rhombohedral PtNi3 [R-3m, #166] by GGA-PBEsol → lowest zone-center optical phonon frequency (negative if imaginary) 77.86 cm^-1
h-BN [P63/mmc], started as P63/mmc by PBEsol on HSE06 bands + SOC → electron mobility (directional average, 300 K) 52.24 cm²/Vs, mobility of electrons within the basal plane at T = 300 K 74.40 cm²/Vs, c-axis electron mobility μ_n (300 K) 7.912 cm²/Vs, Tr(μ_h)/3 at T = 300 K 83.57 cm²/Vs, hole mobility perpendicular to the c axis at 300 K 113.7 cm²/Vs, μ_h (∥ c, 300 K) 23.40 cm²/Vs; vs observed: electron mobility = 50 cm²/(V s) (hexagonal), hole mobility = 20 cm²/(V s) (hexagonal (h-BN))
orthorhombic Sr4SbCl5 [Immm, #71] by r²SCAN → conduction-band effective mass 0.43 mₑ
Cu2HgBrCl2I [P1], +0.8% biaxial strain in the (001) plane by GGA-PBEsol → strain energy E_s 0.236 meV/atom, average in-plane normal stress (+ tensile, − compressive) 0.176 GPa
ZrCuGa [P-6m2] by r²SCAN → resistivity ρ at 300 K 30.2 uOhm cm
tetragonal Ca4PSbO [I4mm, #107] by PBEsol on HSE06 bands + SOC → electron mobility (directional average, 300 K) 113.0 cm²/Vs, mobility of electrons within the basal plane at T = 300 K 141.0 cm²/Vs, c-axis electron mobility μ_n (300 K) 57.00 cm²/Vs, Tr(μ_h)/3 at T = 300 K 63.79 cm²/Vs, hole mobility perpendicular to the c axis at 300 K 81.47 cm²/Vs, μ_h (∥ c, 300 K) 28.44 cm²/Vs
La4AlGa3 [Cm] by GGA-PBEsol → volume 26.9 Å^3/atom
Y3Au2Ga [P4/mmm], -0.75% uniaxial strain along [100] by r²SCAN → volume 22.9 Å^3/atom
trigonal CsSrGaCl6 [P312, #149] by MACE-MPA-0+D3(BJ) (machine-learned potential) → volume 34.7 Å^3/atom
CoPt8 [I4/mmm], +0.75% biaxial strain in the (001) plane by TM → calculated energy band gap 0.00 eV
Sr4SbBiO [I4mm] by HSE → conduction-band effective mass 0.23 mₑ
alpha-Ti [P63/mmc], +3% shear strain between [11-20] and [1-100] by GGA-PBEsol (remark: doubtful: differences from other cells or methods may come from unequal k-meshes, smearings or other settings; without LO-TO splitting) → highest Γ-point phonon frequency 191 cm^-1
Mg3N2 [R-3c] by LDA → volume 11.9 Å^3/atom
orthorhombic La4Se3SF4 [Fmm2, #42] by GGA-PBEsol (remark: doubtful) → direction-averaged optical dielectric constant 6.468, long-wavelength refractive index n_∞ averaged over polarisation directions 2.543
rhombohedral BeCd3TeS3 [R3m, #160] by GGA-PBEsol → B_0 60 GPa
tetragonal ordered Zr2Sn0.75Ge0.25 [I4mm, #107] by PET-OMat-S (machine-learned potential) → isotropic shear modulus μ (Hill approximation) 32.74 GPa, E_Hill 88.66 GPa, maximum zone-centre phonon frequency ω_max of the modelled cell 241.6 cm^-1, energy of mixing ΔE_mix (reference states: Zr2Ge and Zr2Sn, both in space group P4/nmm) 13.44 meV/atom, Poisson's ratio (Hill) 0.354, speed of sound (longitudinal, polycrystalline) 4.495 km s⁻¹